Al2CO (I-42d, No. 122) by r²SCAN => √⟨u²⟩ per Cartesian component for Al at 0 K 0.045 Å, √⟨u²⟩ per Cartesian component for C at 0 K 0.051 Å, √⟨u²⟩ per Cartesian component for O at 0 K 0.052 Å
BaYCo2O5 (P1) by r2SCAN+U => √⟨u²⟩ per Cartesian component for Ba at 0 K 0.037 Å, √⟨u²⟩ per Cartesian component for Y at 0 K 0.037 Å, √⟨u²⟩ per Cartesian component for Co at 0 K 0.039 Å, √⟨u²⟩ per Cartesian component for O at 0 K 0.059 Å
NaCdSb (Pnma, No. 62) by r2SCAN+rVV10 => √⟨u²⟩ per Cartesian component for Na at 0 K 0.079 Å, √⟨u²⟩ per Cartesian component for Cd at 0 K 0.047 Å, √⟨u²⟩ per Cartesian component for Sb at 0 K 0.043 Å
alpha-Fe2SiO4 by r2SCAN+U => √⟨u²⟩ per Cartesian component for Fe at 0 K 0.043 Å, √⟨u²⟩ per Cartesian component for Si at 0 K 0.041 Å, √⟨u²⟩ per Cartesian component for O at 0 K 0.056 Å
AgTi2(PO4)3 (R-3c, No. 167) by r²SCAN => √⟨u²⟩ per Cartesian component for Ag at 0 K 0.064 Å, √⟨u²⟩ per Cartesian component for Ti at 0 K 0.039 Å, √⟨u²⟩ per Cartesian component for P at 0 K 0.040 Å, √⟨u²⟩ per Cartesian component for O at 0 K 0.063 Å
Mn5Si2 (P41212) by r²SCAN => √⟨u²⟩ per Cartesian component for Mn at 0 K 0.042 Å, √⟨u²⟩ per Cartesian component for Si at 0 K 0.050 Å
Na2Cu(OH)4 (Pna2_1, No. 33) by r²SCAN => √⟨u²⟩ per Cartesian component for Na at 0 K 0.066 Å, √⟨u²⟩ per Cartesian component for Cu at 0 K 0.045 Å, √⟨u²⟩ per Cartesian component for O at 0 K 0.068 Å, √⟨u²⟩ per Cartesian component for H at 0 K 0.141 Å
monoclinic double perovskite La2MgHfO6 by r²SCAN => √⟨u²⟩ per Cartesian component for La at 0 K 0.034 Å, √⟨u²⟩ per Cartesian component for Mg at 0 K 0.048 Å, √⟨u²⟩ per Cartesian component for Hf at 0 K 0.027 Å, √⟨u²⟩ per Cartesian component for O at 0 K 0.058 Å
MgSnTeO6 (P-31c, No. 163) by r²SCAN => √⟨u²⟩ per Cartesian component for Mg at 0 K 0.048 Å, √⟨u²⟩ per Cartesian component for Sn at 0 K 0.029 Å, √⟨u²⟩ per Cartesian component for Te at 0 K 0.027 Å, √⟨u²⟩ per Cartesian component for O at 0 K 0.051 Å
perovskite TmCrO3 by r2SCAN+U => √⟨u²⟩ per Cartesian component for Tm at 0 K 0.030 Å, √⟨u²⟩ per Cartesian component for Cr at 0 K 0.034 Å, √⟨u²⟩ per Cartesian component for O at 0 K 0.052 Å
GdF3 (Pnma) by r²SCAN => √⟨u²⟩ per Cartesian component for Gd at 0 K 0.030 Å, √⟨u²⟩ per Cartesian component for F at 0 K 0.060 Å
Mg2TiSiN4 (Pmn2_1, No. 31) by r²SCAN => √⟨u²⟩ per Cartesian component for Mg at 0 K 0.050 Å, √⟨u²⟩ per Cartesian component for Ti at 0 K 0.037 Å, √⟨u²⟩ per Cartesian component for Si at 0 K 0.040 Å, √⟨u²⟩ per Cartesian component for N at 0 K 0.051 Å
topaz (Al2SiO4F2) by r²SCAN => √⟨u²⟩ per Cartesian component for Al at 0 K 0.041 Å, √⟨u²⟩ per Cartesian component for Si at 0 K 0.037 Å, √⟨u²⟩ per Cartesian component for O at 0 K 0.049 Å, √⟨u²⟩ per Cartesian component for F at 0 K 0.054 Å
Ag6CoF12 (P-1) by r2SCAN+U => √⟨u²⟩ per Cartesian component for Ag at 0 K 0.046 Å, √⟨u²⟩ per Cartesian component for Co at 0 K 0.042 Å, √⟨u²⟩ per Cartesian component for F at 0 K 0.075 Å
Ba2BiVO6 (Cmc2_1, No. 36) by r²SCAN => √⟨u²⟩ per Cartesian component for Ba at 0 K 0.041 Å, √⟨u²⟩ per Cartesian component for Bi at 0 K 0.034 Å, √⟨u²⟩ per Cartesian component for V at 0 K 0.043 Å, √⟨u²⟩ per Cartesian component for O at 0 K 0.068 Å
AgBS2 (I-42d) by r²SCAN => √⟨u²⟩ per Cartesian component for Ag at 0 K 0.050 Å, √⟨u²⟩ per Cartesian component for B at 0 K 0.059 Å, √⟨u²⟩ per Cartesian component for S at 0 K 0.048 Å
V8C7 (P4_332, No. 212) by r²SCAN => √⟨u²⟩ per Cartesian component for V at 0 K 0.035 Å, √⟨u²⟩ per Cartesian component for C at 0 K 0.049 Å
La5Ni6In11 (Cmmm, No. 65) by r²SCAN => √⟨u²⟩ per Cartesian component for La at 0 K 0.037 Å, √⟨u²⟩ per Cartesian component for Ni at 0 K 0.048 Å, √⟨u²⟩ per Cartesian component for In at 0 K 0.039 Å
TbTaO4 (C2/c, No. 15) by r²SCAN => √⟨u²⟩ per Cartesian component for Tb at 0 K 0.030 Å, √⟨u²⟩ per Cartesian component for Ta at 0 K 0.027 Å, √⟨u²⟩ per Cartesian component for O at 0 K 0.054 Å
AgIn5Se4S4 (P-42m, No. 111) by r2SCAN+rVV10 => √⟨u²⟩ per Cartesian component for Ag at 0 K 0.056 Å, √⟨u²⟩ per Cartesian component for In at 0 K 0.043 Å, √⟨u²⟩ per Cartesian component for Se at 0 K 0.047 Å, √⟨u²⟩ per Cartesian component for S at 0 K 0.054 Å
YNiGa4 (Cmcm, No. 63) by r²SCAN => √⟨u²⟩ per Cartesian component for Y at 0 K 0.040 Å, √⟨u²⟩ per Cartesian component for Ni at 0 K 0.042 Å, √⟨u²⟩ per Cartesian component for Ga at 0 K 0.045 Å
YFeW2O8 (P-1) by r2SCAN+U => √⟨u²⟩ per Cartesian component for Y at 0 K 0.036 Å, √⟨u²⟩ per Cartesian component for Fe at 0 K 0.048 Å, √⟨u²⟩ per Cartesian component for W at 0 K 0.028 Å, √⟨u²⟩ per Cartesian component for O at 0 K 0.056 Å
YAgS2 (P3m1, No. 156) by r²SCAN => √⟨u²⟩ per Cartesian component for Ag at 0 K 0.056 Å, √⟨u²⟩ per Cartesian component for Y at 0 K 0.042 Å, √⟨u²⟩ per Cartesian component for S at 0 K 0.052 Å
CaLa2Te4 (P2/m, No. 10) by r2SCAN+rVV10 => √⟨u²⟩ per Cartesian component for Ca at 0 K 0.055 Å, √⟨u²⟩ per Cartesian component for La at 0 K 0.039 Å, √⟨u²⟩ per Cartesian component for Te at 0 K 0.041 Å